compound, space group, case, functional, remark, surface formation energy [J m-2]
Ca2H3Br, P-3m1, "(10-10) slab, 10.0 Å film", MACE-MPA-0 (machine-learned potential), -, 0.88
LaRu, P63/mmc, "(11-20) slab, 9.7 Å film", HSE, doubtful: it includes the strain energy of another functional's geometry, 1.10